## CaN2 in I4/mmm
r²SCAN results
ρ<sub>calc</sub>: 2.92 g/cm3
E<sub>compound</sub> − E<sub>competing</sub> phases: -71 meV per atom
atomisation energy per atom: 4.53 eV/atom

## WMo<sub>2</sub>C<sub>3</sub> in #187
r²SCAN results
ρ<sub>calc</sub>: 10.99 g/cm3
E<sub>compound</sub> − E<sub>competing</sub> phases: 2 meV per atom
atomisation energy per atom: 7.18 eV/atom
total DOS at the Fermi energy: 0.18 per eV per atom

## Na<sub>12</sub>B<sub>3</sub>N<sub>7</sub> in #1
r²SCAN results
ρ<sub>calc</sub>: 2.11 g/cm3
E<sub>compound</sub> − E<sub>competing</sub> phases: 90 meV per atom
atomisation energy per atom: 3.40 eV/atom

## La<sub>6</sub>PdGa<sub>2</sub> in #189
r²SCAN results
ρ<sub>calc</sub>: 6.70 g/cm3
E<sub>compound</sub> − E<sub>competing</sub> phases: 25 meV per atom
atomisation energy per atom: 4.21 eV/atom
total DOS at the Fermi energy: 0.65 per eV per atom

## TlScO2 in R-3m
r2SCAN+rVV10 results
ρ<sub>calc</sub>: 7.68 g/cm3
atomisation energy per atom: 5.60 eV/atom
total DOS at the Fermi energy: 0.159 per eV per atom

## Co<sub>7</sub>Te<sub>3</sub>O<sub>20</sub> in #10
r2SCAN+U results
ρ<sub>calc</sub>: 6.41 g/cm3
E<sub>compound</sub> − E<sub>competing</sub> phases: 12 meV per atom
total DOS at the Fermi energy: 0.04 per eV per atom

## ferropseudobrookite (iron dititanate)
r2SCAN+U results
ρ<sub>calc</sub>: 4.14 g/cm3
E<sub>compound</sub> − E<sub>competing</sub> phases: 2 meV per atom

## Ag<sub>3</sub>ZnIn in #2
r²SCAN results
ρ<sub>calc</sub>: 9.45 g/cm3
E<sub>compound</sub> − E<sub>competing</sub> phases: 36 meV per atom
atomisation energy per atom: 2.51 eV/atom
total DOS at the Fermi energy: 0.23 per eV per atom

## BeHgSi<sub>2</sub>As<sub>4</sub> in #82
r2SCAN+rVV10 results
ρ<sub>calc</sub>: 5.55 g/cm3
E<sub>compound</sub> − E<sub>competing</sub> phases: 55 meV per atom
atomisation energy per atom: 3.45 eV/atom

## Lu<sub>3</sub>NiRh<sub>2</sub> in #123
r²SCAN results
ρ<sub>calc</sub>: 11.99 g/cm3
E<sub>compound</sub> − E<sub>competing</sub> phases: 20 meV per atom
atomisation energy per atom: 5.56 eV/atom
total DOS at the Fermi energy: 0.45 per eV per atom

## Pd3Ge in Pnma
r²SCAN results
ρ<sub>calc</sub>: 10.73 g/cm3
E<sub>compound</sub> − E<sub>competing</sub> phases: -8 meV per atom
atomisation energy per atom: 4.48 eV/atom
total DOS at the Fermi energy: 0.19 per eV per atom

## NiCr<sub>2</sub>O<sub>7</sub> (nickel dichromate) in #4
r2SCAN+U+rVV10 results
ρ<sub>calc</sub>: 3.16 g/cm3

## NiPt<sub>3</sub> in #194
r²SCAN results
ρ<sub>calc</sub>: 18.46 g/cm3
E<sub>compound</sub> − E<sub>competing</sub> phases: 72 meV per atom
atomisation energy per atom: 5.45 eV/atom
total DOS at the Fermi energy: 0.95 per eV per atom

## stibnite-type BiSbSe<sub>3</sub>
optB86b-vdW results
ρ<sub>calc</sub>: 6.80 g/cm3
E<sub>compound</sub> − E<sub>competing</sub> phases: 7 meV per atom

## SrMnO3 in Pnma
r²SCAN results
ρ<sub>calc</sub>: 5.06 g/cm3
E<sub>compound</sub> − E<sub>competing</sub> phases: 30 meV per atom
atomisation energy per atom: 5.31 eV/atom

## Ca<sub>5</sub>Ag<sub>4</sub>Mg<sub>5</sub>F<sub>24</sub> in #14
r2SCAN+rVV10 results
ρ<sub>calc</sub>: 4.30 g/cm3
E<sub>compound</sub> − E<sub>competing</sub> phases: 22 meV per atom
atomisation energy per atom: 4.88 eV/atom

## Na<sub>5</sub>In<sub>2</sub>Ga<sub>3</sub>O<sub>10</sub> in #12
r2SCAN+rVV10 results
ρ<sub>calc</sub>: 5.40 g/cm3
E<sub>compound</sub> − E<sub>competing</sub> phases: 26 meV per atom
atomisation energy per atom: 4.43 eV/atom

## Ti<sub>2</sub>Nb<sub>4</sub>N<sub>3</sub>I<sub>2</sub>Cl<sub>4</sub> in #12
r2SCAN+D4 results
ρ<sub>calc</sub>: 5.40 g/cm3
total DOS at the Fermi energy: 0.284 per eV per atom

## K<sub>3</sub>Pt<sub>10</sub>Si<sub>5</sub> in #155
r²SCAN results
ρ<sub>calc</sub>: 11.38 g/cm3
atomisation energy per atom: 5.28 eV/atom
total DOS at the Fermi energy: 0.26 per eV per atom

## V<sub>3</sub>P in #86
r²SCAN results
ρ<sub>calc</sub>: 5.99 g/cm3
E<sub>compound</sub> − E<sub>competing</sub> phases: -82 meV per atom
atomisation energy per atom: 5.09 eV/atom
total DOS at the Fermi energy: 0.64 per eV per atom

## AgAu2Al3O6 in C2/m
r²SCAN results
ρ<sub>calc</sub>: 8.47 g/cm3
E<sub>compound</sub> − E<sub>competing</sub> phases: 3 meV per atom
atomisation energy per atom: 5.26 eV/atom

## Ra2SrTi2O7 in I4/mmm
r²SCAN results
ρ<sub>calc</sub>: 7.15 g/cm3
E<sub>compound</sub> − E<sub>competing</sub> phases: 41 meV per atom
atomisation energy per atom: 6.09 eV/atom

## LiB6N4 in P-3
r²SCAN results
ρ<sub>calc</sub>: 1.89 g/cm3
atomisation energy per atom: 6.15 eV/atom
total DOS at the Fermi energy: 0.077 per eV per atom

## Pt<sub>4</sub>Al in #87
r²SCAN results
ρ<sub>calc</sub>: 17.87 g/cm3
E<sub>compound</sub> − E<sub>competing</sub> phases: 113 meV per atom
atomisation energy per atom: 5.74 eV/atom
total DOS at the Fermi energy: 0.99 per eV per atom